Calculated properties

Q: What does PBEsol give for the Cl atom at a Σ9 [11̄0] asymmetric tilt boundary with (111)/(1̄1̄5) boundary planes in fcc Cu (one impurity atom per 1.00 nm²) (remark: only its sign in r2SCAN was checked against measurements)?
A: The Rice-Wang ΔW_sep per solute, no solute migration to a better surface site after cleavage (< 0 embrittling) is -2.22 eV.

Q: What does r2SCAN give for Cl substituting for Si at the coincidence interface of tetragonal MoSi2(110) with Ti-terminated TiN(111) (one solute atom per 0.71 nm², matched at 4:9 surface cells, rotated by 0.1°, TiN strained by 0.9% and 0.6%) (remark: this method missed its lab check; an idealized interface, with no sites tried inside the TiN; the conductor would break within itself first)?
A: The free-surface minus interface segregation energy per solute atom (Rice-Wang, negative = embrittling), with the solute on the MoSi₂ fracture surface is -3.38 eV and the areal change in work of separation caused by the solute (negative if embrittling), solute on the MoSi₂ fracture surface is -0.76 J/m2.

Task: estimate the RPBE result for Zr solute at the Σ11 (332)/[11̄0] symmetrical tilt grain boundary of bcc Mo (one impurity atom per 0.93 nm²) (remark: only its sign in r2SCAN was checked against measurements).
Answer: Rice-Wang ΔW_sep per solute, no solute migration to a better surface site after cleavage (< 0 embrittling) 0.01 eV

Task: estimate the RPBE result for Mo solute atom at the [0001]-tilt Σ7 (213̄0) symmetric GB in hexagonal close-packed Ru (one impurity atom per 0.61 nm²) (remark: only its sign in r2SCAN was checked against measurements; the host has moments that may be an artifact).
Answer: Rice-Wang change in cleavage work per impurity atom (negative when embrittling), impurity at its minimum-energy site on either cleaved surface 0.02 eV

Q: What does RPBE give for H at the coincidence interface of Mo(110) with N-terminated wurtzite AlN(000-1) (one solute atom per 0.84 nm², matched at 6:5 surface cells, rotated by 19.5°, AlN strained by 1.4% and -0.6%) (remark: the same calculation in r2SCAN missed its lab check; an idealized interface, with no sites tried inside the AlN; includes a transfer of charge that parted faces wouldn't have)?
A: The free-surface minus interface segregation energy per solute atom (Rice-Wang, negative = embrittling), with the solute on the AlN fracture surface is -2.56 eV.

Q: What does r2SCAN give for tantalum at the coincidence-lattice interface of iridium (111) with the titanium-terminated (111) face of TiN (one solute atom per 1.02 nm², with TiN strained 0.8% and 0.8% to fit a 16:13 surface-cell match at 13.9° rotation) (remark: this method missed its lab check; an idealized interface, with no sites tried inside the TiN; the conductor would break within itself first)?
A: The free-surface minus interface segregation energy per solute atom (Rice-Wang, negative = embrittling), with the solute on the TiN fracture surface is 4.31 eV and the areal change in work of separation caused by the solute (negative if embrittling), solute on the TiN fracture surface is 0.67 J/m2.

Task: estimate the PBEsol result for W substituting for Al at the (101)[010] symmetric tilt grain boundary in θ-CuAl2 (one solute atom per 0.92 nm²) (remark: not checked against measurements; a lower structure of the clean boundary exists).
Answer: Rice-Wang change in cleavage work per impurity atom (negative when embrittling), impurity at its minimum-energy site on either cleaved surface 0.24 eV

Q: What does r2SCAN give for Co at the Ru(0001)/β-Si₃N₄(0001) coincidence interface (one solute atom per 1.58 nm², with Si₃N₄ strained 2.6% and 2.6% to fit a 25:3 surface-cell match at 30° rotation) (remark: this method missed its lab check; an idealized interface, with no sites tried inside the Si3N4; includes a transfer of charge that parted faces wouldn't have)?
A: The free-surface minus interface segregation energy per solute atom (Rice-Wang, negative = embrittling), with the solute on the Si₃N₄ fracture surface is 0.51 eV and the areal change in work of separation caused by the solute (negative if embrittling), solute on the Si₃N₄ fracture surface is 0.05 J/m2.

Q: What does PBEsol give for RhAl (CsCl prototype), Σ5 (310)[001] symmetric tilt GB, Cu on Al site (one impurity atom per 0.84 nm²) (remark: not checked against measurements)?
A: The Rice-Wang change in cleavage work per impurity atom (negative when embrittling), impurity at its minimum-energy site on either cleaved surface is 0.54 eV.

Q: What does r2SCAN give for Al at the Σ11 (113)[1-10] symmetric tilt grain boundary in fcc Rh (one solute atom per 0.84 nm²) (remark: only its sign was checked against measurements)?
A: The Rice-Wang change in cleavage work per impurity atom (negative when embrittling), impurity at its minimum-energy site on either cleaved surface is -0.12 eV and the work of separation with solute minus that without, per area (solute at the most stable site of either fracture surface) is -0.02 J/m2.

Q: What does RPBE+D4 give for interstitial C at the coincidence interface of C54 TiSi2(001) with two sheets of graphene (one solute atom per 0.59 nm², matched at 1:4 surface cells, rotated by 0.1°, graphene strained by -2.8% and -3.4%, with a the shortest axis and c the longest) (remark: the same calculation in r2SCAN missed its lab check; an idealized interface, with no sites tried inside the graphene)?
A: The Rice-Wang strengthening potency per solute atom for solute remaining on graphene after fracture (negative for an embrittler) is 5.69 eV.

Task: estimate the PBEsol result for H in the symmetric tilt Σ3(111)/[11̄0] GB of fcc Ir (one impurity atom per 0.77 nm²) (remark: only its sign in r2SCAN was checked against measurements).
Answer: Rice-Wang change in cleavage work per impurity atom (negative when embrittling), impurity at its minimum-energy site on either cleaved surface -1.44 eV

Task: estimate the PBEsol result for interstitial H at the (110) twin boundary in NiSi with the MnP structure (one impurity atom per 0.68 nm²) (remark: not checked against measurements; the fracture surfaces are metastable).
Answer: Rice-Wang change in cleavage work per impurity atom (negative when embrittling), impurity at its minimum-energy site on either cleaved surface -1.24 eV

Q: What does r2SCAN give for O at the coincidence-site interface joining Ru(0001) to TiN(001) (one solute atom per 1.01 nm², with TiN strained 3.1% and -0.2% to fit a 16:11 surface-cell match at 4.3° rotation) (remark: this method missed its lab check; an idealized interface, with no sites tried inside the TiN)?
A: The Rice-Wang change in work of separation per solute atom, solute on the Ru fracture surface (negative if embrittling) is -2.01 eV and the solute-induced change in work of separation, with the solute on the Ru side after fracture is -0.32 J/m2.

Task: estimate the r2SCAN result for S at the coincidence interface of Mo(110) with Ti-terminated TiN(111) (one solute atom per 0.98 nm², matched at 14:13 surface cells, rotated by 0.8°, TiN strained by 0.2% and -2.7%) (remark: this method missed its lab check; an idealized interface, with no sites tried inside the TiN).
Answer: free-surface minus interface segregation energy per solute atom (Rice-Wang, negative = embrittling), with the solute on the TiN fracture surface -3.63 eV and areal change in work of separation caused by the solute (negative if embrittling), solute on the TiN fracture surface -0.59 J/m2

Q: What does RPBE give for P on the Si site at the Σ11 (113)[11̄0] symmetric tilt grain boundary in fluorite CoSi₂ (one impurity atom per 0.94 nm²) (remark: not checked against measurements; the fracture surfaces are metastable)?
A: The Rice-Wang ΔW_sep per solute, no solute migration to a better surface site after cleavage (< 0 embrittling) is -0.34 eV.

Q: What does RPBE give for substitutional Cl on the Al site at the RuAl(110)/Ti(0001) coincidence interface (interfacial solute density of one atom per 1.26 nm², 10:18 surface cells in coincidence at 5.3°, titanium layer strained by -2.2% and -4.2%) (remark: the same calculation in r2SCAN missed its lab check; an idealized interface, with no sites tried inside the Ti; the conductor would break within itself first)?
A: The Rice-Wang change in work of separation per solute atom, solute on the Ti fracture surface (negative if embrittling) is -3.38 eV.

Task: estimate the PBEsol result for Cl substituting for Si at the coincidence interface of tetragonal WSi2(110) with Si-terminated 3C-SiC(111) (one solute atom per 0.71 nm², with SiC strained -1.7% and -2.5% to fit a 4:9 surface-cell match at 0.2° rotation) (remark: the same calculation in r2SCAN missed its lab check; an idealized interface, with no sites tried inside the SiC; includes a transfer of charge that parted faces wouldn't have).
Answer: free-surface minus interface segregation energy per solute atom (Rice-Wang, negative = embrittling), with the solute on the SiC fracture surface -2.24 eV

Task: estimate the PBEsol result for C54 TiSi₂ with S substituted on Si sites at the (113) twin boundary (A = 0.72 nm² per solute, unit cell set with c > b > a) (remark: not checked against measurements; the fracture surfaces are metastable).
Answer: Rice-Wang ΔW_sep per solute, no solute migration to a better surface site after cleavage (< 0 embrittling) -1.11 eV

Q: What does RPBE give for WSi₂ (C11b), (112)[11̄0] symmetric tilt GB, S on W site (one impurity atom per 0.82 nm²) (remark: not checked against measurements)?
A: The Rice-Wang change in cleavage work per impurity atom (negative when embrittling), impurity at its minimum-energy site on either cleaved surface is -2.93 eV.

Task: estimate the r2SCAN result for Cl substituting for Si at the metastable form of the coincidence interface of tetragonal MoSi2(110) with O-terminated α-quartz SiO2(0001) (one solute atom per 1.59 nm², with SiO₂ strained 4.4% and 4% to fit a 9:7 surface-cell match at 19° rotation) (remark: this method missed its lab check; an idealized interface, with no sites tried inside the SiO2; the partner has distorted; the clean interface may be only metastable; the host has moments that may be an artifact; the conductor would break within itself first; the fracture surfaces are metastable; the bare oxygen-rich face may have a lower form).
Answer: free-surface minus interface segregation energy per solute atom (Rice-Wang, negative = embrittling), with the solute on the MoSi₂ fracture surface -2.30 eV and areal change in work of separation caused by the solute (negative if embrittling), solute on the MoSi₂ fracture surface -0.23 J/m2

Q: What does r2SCAN give for Al at the Cu(111)/Ta-terminated rock-salt TaN(111) coincidence interface (one solute atom per 0.72 nm², with TaN strained -2.3% and -2.3% to fit a 13:9 surface-cell match at 13.9° rotation) (remark: this method missed its lab check; an idealized interface, with no sites tried inside the TaN; the partner has distorted; the conductor would break within itself first)?
A: The free-surface minus interface segregation energy per solute atom (Rice-Wang, negative = embrittling), with the solute on the TaN fracture surface is 0.47 eV and the areal change in work of separation caused by the solute (negative if embrittling), solute on the TaN fracture surface is 0.10 J/m2.

Task: estimate the r2SCAN result for Mn segregated to the coincidence interface between Cu(001) and TiN(001) (one solute atom per 0.83 nm², with TiN strained 1.5% and 1.5% to fit a 13:9 surface-cell match at 33.7° rotation) (remark: this method missed its lab check; an idealized interface, with no sites tried inside the TiN).
Answer: free-surface minus interface segregation energy per solute atom (Rice-Wang, negative = embrittling), with the solute on the TiN fracture surface 2.32 eV and areal change in work of separation caused by the solute (negative if embrittling), solute on the TiN fracture surface 0.45 J/m2

Task: estimate the PBEsol result for S substituting for Al at the metastable form of the coincidence interface of IrAl(110) with O-terminated α-quartz SiO2(0001) (one solute atom per 1.27 nm², with SiO₂ strained 1.4% and -0.6% to fit a 10:6 surface-cell match at 0° rotation) (remark: the same calculation in r2SCAN missed its lab check; an idealized interface, with no sites tried inside the SiO2; the partner has distorted; the clean interface may be only metastable; the conductor would break within itself first; the fracture surfaces are metastable; the bare oxygen-rich face may have a lower form).
Answer: free-surface minus interface segregation energy per solute atom (Rice-Wang, negative = embrittling), with the solute on the IrAl fracture surface -2.79 eV